Compound	Space group	Functional	Remark	Result
C12H2AgBr2N4	P-1	r2SCAN+rVV10	-	second-order elastic constant C45 3.5 GPa; second-order elastic constant C46 -1.7 GPa; second-order elastic constant C56 -0.3 GPa
TlKCs2Br6	Fm-3m	hybrid DFT (HSE06)	-	calculated minimum direct energy gap 2.60 eV; calculated SOC-corrected band gap 2.50 eV; calculated direct band gap with SOC 2.50 eV
BaLa2PtTe5	P4/mbm	r2SCAN+rVV10	-	electron effective mass 0.44 m_0
Ca2Ir2Al3	C2/m	DFT (r2SCAN)	-	unscreened plasma frequency 3.52 eV; RMS Fermi velocity 4.39 ×10⁵ m/s; ρλ 19.0 ×10⁻¹⁶ Ω m²; minimum unscreened plasma frequency 2.36 eV; Drude plasma energy (maximum over directions) 4.52 eV; resistivity × MFP along the best axis 12.9 ×10⁻¹⁶ Ω m²
NiCaP2O7	P2_1/c	r2SCAN+U	-	dNN(P–O) 1.51 angstrom; dNN(Ni–O) 2.03 angstrom; dNN(Ca–O) 2.29 angstrom
AuAg2	Immm	DFT (r2SCAN)	-	second-order elastic constant C44 42.7 GPa; second-order elastic constant C55 15.3 GPa; second-order elastic constant C66 41.4 GPa
Cu3NiZr2Si4	P-4m2	DFT (r2SCAN)	-	⟨V_Bader⟩(Zr) 14.1 Å³; ⟨V_Bader⟩(Ni) 13.0 Å³; ⟨V_Bader⟩(Cu) 12.6 Å³; ⟨V_Bader⟩(Si) 15.3 Å³
Pb2(CN2)Br2	C2/m	r2SCAN+rVV10	-	formation enthalpy -0.5 eV atom⁻¹
InPd6Ba2B	R-3m	DFT (r2SCAN)	-	principal EFG component Vzz at the Ba site -0.60 ×10²¹ V/m²; Ba-site field-gradient asymmetry parameter 0.00; abs(CQ) for Ba 3.40 MHz; highest Ba NQR frequency 1.70 MHz; principal EFG component Vzz at the Pd site -6.67 ×10²¹ V/m²; Pd-site field-gradient asymmetry parameter 0.42
Cu2Ba2S3	C2/m	r2SCAN+rVV10	-	electron effective mass 0.44 m_0
URh2Rb2S6	C2/m	DFT (r2SCAN)	-	principal EFG component Vzz at the Rb site -9.25 ×10²¹ V/m²; Rb-site field-gradient asymmetry parameter 0.15; abs(CQ) for Rb 29.9 MHz; highest Rb NQR frequency 15.0 MHz; principal EFG component Vzz at the Rh site 1.43 ×10²¹ V/m²; Rh-site field-gradient asymmetry parameter 0.94
K2PdS2	Immm	GW (G0W0 from r2SCAN)	-	calculated minimum direct energy gap 3.02 eV; spectral weight of the quasiparticle peak at the VBM 0.74; Z_CBM 0.76; calculated SOC-corrected band gap 2.50 eV; calculated direct band gap with SOC 3.02 eV
MnV2B2	Immm	DFT (r2SCAN)	With all its spins parallel, the crystal lies 18 meV per spin above this order in r2SCAN, which is far less than in the model. So its spins don't follow the model, and none of these values can be relied on	mean atomic spin moment of vanadium including its induced spin density 0.34 μ_B; mean atomic spin moment of manganese including its induced spin density 1.82 μ_B
Pt2Sc2La	I4/mmm	DFT (r2SCAN)	-	unscreened plasma frequency 3.43 eV; RMS Fermi velocity 2.85 ×10⁵ m/s; ρλ 13.5 ×10⁻¹⁶ Ω m²; minimum unscreened plasma frequency 3.19 eV; Drude plasma energy (maximum over directions) 3.54 eV; resistivity × MFP along the best axis 12.7 ×10⁻¹⁶ Ω m²
V2TaSi6	C222	DFT (r2SCAN)	-	NN Si–Si separation 2.45 angstrom; dNN(V–Si) 2.49 angstrom; dNN(Ta–Si) 2.59 angstrom
CuLuSi	P6_3/mmc	DFT (r2SCAN)	-	unscreened plasma energy of the conduction electrons 3.30 eV; minimum unscreened plasma energy over polarizations 2.57 eV; lowest plasmon energy ħω_pl 16.18 eV; −Re(ε)/Im(ε) at a wavelength of 633 nm 0.47; solar absorptance αs (opaque) 43 %; daylight transmission at 10 nm thickness 35 %